First-principles data

1. MoPt2-type VPt2 [Immm]: PBEsol density of states within about 0.2 eV of the Fermi level 0.712 states/eV per atom, mean Fermi velocity 4.500 10⁵ m/s
2. GaSe [P63/mmc], (10-10) surface, 13.3 Å thick: PW91 density of states within about 0.2 eV of the Fermi level 0.355 states/eV per atom
3. α-Ti [P63/mmc], (11-20) surface, 8.8 Å thick: PBEsol (remark: doubtful) density of states within about 0.2 eV of the Fermi level 1.114 states/eV per atom
4. Ge3C [P63mc], (10-10) surface, 15.6 Å thick: PBEsol density of states within about 0.2 eV of the Fermi level 0.186 states/eV per atom